Computed values

Formula & Symmetry & System & Theory & Remark & Result \\
\hline
P42/nmc tetragonal HfO$_{2}$ containing 6.25% silicon on the metal sites & - & epitaxially strained to the (001) plane of the polar phase at +1% biaxial strain, in its own lowest-energy orientation, single Hf$_{30}$Si$_{2}$O$_{64}$ SQS & r²SCAN+rVV10 & this method missed its lab check; the tetragonal cell is distorted, and is tetragonal only on average & mean static permittivity (at fixed strain) 24.6; static permittivity normal to the film (at fixed strain, with its fourfold axis in the film's plane) 27.7; lowest principal static permittivity (at fixed strain) 18.1; middle principal static permittivity (at fixed strain) 26.3; highest principal static permittivity (at fixed strain) 29.4 \\
gaseous Co(OAc)2 & - & name: bis(acetato)cobalt & B2GP-PLYP-D3(BJ)//ωB97X-D3(BJ) & - & electronic energy of the doublet relative to the quartet 0.69 eV \\
an adlayer of SiF on Si-terminated CoSi2(111) & - & 1.12 nm² cell & r²SCAN+rVV10//rev-vdW-DF2 & not checked against measurements & mean formation energy per adsorbate (0.9 per nm², against HF(g), SiH4(g) and H2(g)) -2.09 eV; mean formation energy per adsorbate (3.6 per nm², against HF(g), SiH4(g) and H2(g)) -1.96 eV; mean formation energy per adsorbate (5.4 per nm², against HF(g), SiH4(g) and H2(g)) -1.93 eV; mean formation energy per adsorbate (8.1 per nm², against HF(g), SiH4(g) and H2(g)) -1.91 eV; mean formation energy per adsorbate (9.0 per nm², against HF(g), SiH4(g) and H2(g)) -1.78 eV; mean formation energy per adsorbate (9.9 per nm², against HF(g), SiH4(g) and H2(g)) -1.68 eV \\
amorphous oxide with a metal composition of In:Ga:Zn = 3:2:1 & - & O atom (bonded to 1 In and 2 Ga at 1.83 to 2.12 Å), quenched structure 1, no defects & LAK on r²SCAN geometries & such values missed their lab check; a learned potential made the glass & quadrupole coupling C_Q of ¹⁷O 3.13 MHz \\
zinc oxide (ZnO) & No. 186 & WZ, (10-10)[-12-10] shear loading, other σ$_{ij}$ = 0 & RPBE & the same calculation in r2SCAN missed its lab check & ideal shear strength (first peak of the true stress) 7.46 GPa \\
aqueous cleavage of the Si-O bond of Si(OH)2-O in the ring Si(OH)2O(Si(OH)2O) (a cluster model of strained SiO2) by HF with H3O⁺ & - & extra explicit H2O: 3, etchant: 1 mol/L, preassociated, mechanism: associative & LC-ωPBE-D3(BJ)/SMD//B3LYP-D4 & this method missed its lab check & Gibbs energy of the reactant complex relative to the separated reactants (25 °C) 25.8 kJ/mol; Gibbs energy of the first transition state relative to the separated reactants (Si-F forms and 2 H transfers, 25 °C) 35.7 kJ/mol; Gibbs energy of the first intermediate relative to the separated reactants (adduct, 25 °C) -7.5 kJ/mol; Gibbs energy of the second intermediate relative to the separated reactants (adduct, 25 °C) -3.9 kJ/mol; Gibbs energy of the product complex relative to the separated reactants (25 °C) -79.4 kJ/mol \\
4H-silicon carbide & - & $\mathrm{Mn_{Si}}$ center, Wyckoff 2a site with 4 C neighbours, mean distance 1.88 Å, chemical potentials set to the elemental phases & r²SCAN with HSE06 band edges & not checked against measurements & formation energy with Fermi level in mid gap 2.88 eV; most stable charge with Fermi level in mid gap 0.00 e \\
gallium phosphide (GaP) & No. 216 & 90° Shockley partial dislocation, Burgers vector 1/6⟨112⟩, line along ⟨110⟩, glide plane (111), core structure: glide set, with the double-period reconstruction, dipole array with cores 19 Å apart & DFT-r2SCAN & the same calculation in HSE06 missed its lab check & highest filled level above the bulk valence band (over both cores, with a bulk gap of 1.85 eV) 0.45 eV; lowest empty level above the bulk valence band (over both cores, with a bulk gap of 1.85 eV) 1.27 eV \\
loss of I⁻ from RuO$_{2}$I on gas-phase electron attachment to leave neutral RuO$_{2}$ & - & - & B2GP-PLYP-D3(BJ)//ωB97X-D3(BJ) & not checked against measurements & thermochemical threshold energy at 0 K -0.40 eV \\
gas-phase dissociative ionization e⁻ + Zr(MeCp)Me → Zr(MeCp)⁺ + CH3 + 2 e⁻ & - & - & r²SCAN-D4//ωB97X-D3(BJ) & not checked against measurements & thermochemical threshold energy at 0 K 8.22 eV \\
Si(100) 2×1 with both atoms of every dimer bearing one H, and Br in place of 6.8 H per nm² & - & removal of one surface atom as SiBr4(g), 1.18 nm² supercell & HSE06//r²SCAN+rVV10 & not checked against measurements; an upper bound & removal energy (at the easiest site found, with any ligands taken from the surface) 5.53 eV \\
gaseous SiMe2Br⁻ & - & singlet, anion of: bromodimethylsilicon & ωB97X-D3(BJ) & - & zero-point energy 2.001 eV \\